- MgRuCuSn (F-43m): BEEF-vdW C44 71.65 GPa, Hill-averaged Poisson ratio 0.374
- trigonal Cu2KRbSe2 (No. 164): PET-OMat-S+D3(BJ) (machine-learned potential) C44 19.39 GPa, Hill-averaged Poisson ratio 0.236, polycrystalline longitudinal sound velocity 4.033 km/s, polycrystalline transverse sound velocity 2.370 km/s, Debye temperature derived from elastic moduli 270.3 K
- Pb4GeTe5 (I4/mmm): MACE-MPA-0 (machine-learned potential) C44 11.91 GPa, Hill-averaged Poisson ratio 0.272, polycrystalline longitudinal sound velocity 2.982 km/s, polycrystalline transverse sound velocity 1.669 km/s, Debye temperature derived from elastic moduli 170.9 K
- AuCuGa2Te4 (I-42m): PBEsol C44 30.48 GPa, Hill-averaged Poisson ratio 0.329, polycrystalline longitudinal sound velocity 3.522 km/s, polycrystalline transverse sound velocity 1.779 km/s, Debye temperature derived from elastic moduli 195.2 K
- hexagonal CuLa2P2Pt (No. 187): SevenNet-l3i5 (machine-learned potential) C44 39.12 GPa, Hill-averaged Poisson ratio 0.319, polycrystalline longitudinal sound velocity 4.348 km/s, polycrystalline transverse sound velocity 2.240 km/s, Debye temperature derived from elastic moduli 271.4 K
- tetragonal CoCu2In (No. 123): MACE-MPA-0 (machine-learned potential) C44 74.46 GPa, Hill-averaged Poisson ratio 0.328, polycrystalline longitudinal sound velocity 4.493 km/s, polycrystalline transverse sound velocity 2.274 km/s, Debye temperature derived from elastic moduli 315.8 K
- Ti3Ru2CoAl3 (P-62m): MACE-MPA-0 (machine-learned potential) C44 64.73 GPa, Hill-averaged Poisson ratio 0.356, polycrystalline longitudinal sound velocity 5.791 km/s, polycrystalline transverse sound velocity 2.738 km/s, Debye temperature derived from elastic moduli 375.6 K
- tetragonal TiZnZr4 (No. 123): PET-OMat-S (machine-learned potential) C44 49.44 GPa, Hill-averaged Poisson ratio 0.344, polycrystalline longitudinal sound velocity 4.527 km/s, polycrystalline transverse sound velocity 2.208 km/s, Debye temperature derived from elastic moduli 268.5 K
- rhombohedral AlAs6BiIn6 (No. 160): PET-MAD-S 1.6 (machine-learned potential) C44 21.08 GPa, Hill-averaged Poisson ratio 0.311, polycrystalline longitudinal sound velocity 3.858 km/s, polycrystalline transverse sound velocity 2.019 km/s, Debye temperature derived from elastic moduli 219.3 K
- tetragonal AgAl2Pd (No. 123): PET-OMat-S (machine-learned potential) C44 53.25 GPa, Hill-averaged Poisson ratio 0.388, polycrystalline longitudinal sound velocity 4.644 km/s, polycrystalline transverse sound velocity 1.987 km/s, Debye temperature derived from elastic moduli 268.1 K
- tetragonal CrV3 (No. 123): PET-OMat-S (machine-learned potential) C44 3.66 GPa, Hill-averaged Poisson ratio 0.453
- trigonal Cd5S4Se2Zn (No. 156): PET-OMAD-S+D3(BJ) (machine-learned potential) C44 13.56 GPa, Hill-averaged Poisson ratio 0.384, polycrystalline longitudinal sound velocity 3.998 km/s, polycrystalline transverse sound velocity 1.738 km/s, Debye temperature derived from elastic moduli 202.2 K
- trigonal As4Bi4CdHg3 (No. 156): MACE-MPA-0 (machine-learned potential) (remark: doubtful: it relaxed to a cell whose proportions differ from the given one's by over 8%) C44 3.88 GPa, largest normal-mode wavenumber at the simulation cell's Brillouin-zone center 160.4 cm-1, Hill-averaged Poisson ratio 0.356, polycrystalline longitudinal sound velocity 1.740 km/s, polycrystalline transverse sound velocity 0.823 km/s, Debye temperature derived from elastic moduli 88.23 K
- trigonal C3Ta3VW2 (No. 156): PET-OMat-S (machine-learned potential) C44 99.08 GPa, Hill-averaged Poisson ratio 0.289, polycrystalline longitudinal sound velocity 5.428 km/s, polycrystalline transverse sound velocity 2.954 km/s, Debye temperature derived from elastic moduli 417.1 K
- hexagonal FHLa2S2 (No. 187): SevenNet-l3i5 (machine-learned potential) C44 33.38 GPa, largest normal-mode wavenumber at the simulation cell's Brillouin-zone center 978.2 cm-1, Hill-averaged Poisson ratio 0.299, polycrystalline longitudinal sound velocity 4.918 km/s, polycrystalline transverse sound velocity 2.634 km/s, Debye temperature derived from elastic moduli 327.9 K
- tetragonal Ru2SiTa (No. 123): PET-OMAD-S (machine-learned potential) C44 101.6 GPa, Hill-averaged Poisson ratio 0.320, polycrystalline longitudinal sound velocity 5.707 km/s, polycrystalline transverse sound velocity 2.939 km/s, Debye temperature derived from elastic moduli 408.2 K
- tetragonal CaRu2Zr2 (No. 139): PET-OMat-S (machine-learned potential) C44 22.88 GPa, Hill-averaged Poisson ratio 0.366, polycrystalline longitudinal sound velocity 4.639 km/s, polycrystalline transverse sound velocity 2.133 km/s, Debye temperature derived from elastic moduli 254.2 K
- tetragonal CaGa4Pt3 (No. 123): PET-OMAD-S (machine-learned potential) C44 24.51 GPa, Hill-averaged Poisson ratio 0.425, polycrystalline longitudinal sound velocity 3.550 km/s, polycrystalline transverse sound velocity 1.280 km/s, Debye temperature derived from elastic moduli 164.5 K
- tetragonal AlCu2Ta (No. 123): SevenNet-l3i5 (machine-learned potential) C44 64.24 GPa, Hill-averaged Poisson ratio 0.355, polycrystalline longitudinal sound velocity 4.752 km/s, polycrystalline transverse sound velocity 2.256 km/s, Debye temperature derived from elastic moduli 312.2 K
- tetragonal Al3NP2 (No. 119): PET-OMat-S (machine-learned potential) C44 71.60 GPa, Hill-averaged Poisson ratio 0.261, empirically predicted hardness HV 9.072 GPa, polycrystalline longitudinal sound velocity 8.466 km/s, polycrystalline transverse sound velocity 4.817 km/s, Debye temperature derived from elastic moduli 622.8 K
- tetragonal CdHgTe2 (No. 122): PBEsol C44 19.98 GPa, Hill-averaged Poisson ratio 0.349, polycrystalline longitudinal sound velocity 2.963 km/s, polycrystalline transverse sound velocity 1.425 km/s, Debye temperature derived from elastic moduli 146.7 K
- HfIr2Ga (I4/mmm): MACE-MPA-0 (machine-learned potential) C44 82.45 GPa, Hill-averaged Poisson ratio 0.353, polycrystalline longitudinal sound velocity 4.384 km/s, polycrystalline transverse sound velocity 2.092 km/s, Debye temperature derived from elastic moduli 279.5 K
- Sr3NF3 (Pm-3m): PBEsol C44 33.45 GPa, Hill-averaged Poisson ratio 0.234, polycrystalline longitudinal sound velocity 5.402 km/s, polycrystalline transverse sound velocity 3.184 km/s, Debye temperature derived from elastic moduli 392.7 K
- tetragonal CdPdY2 (No. 123): PET-OMAD-S (machine-learned potential) C44 34.53 GPa, Hill-averaged Poisson ratio 0.329, polycrystalline longitudinal sound velocity 3.972 km/s, polycrystalline transverse sound velocity 2.007 km/s, Debye temperature derived from elastic moduli 236.2 K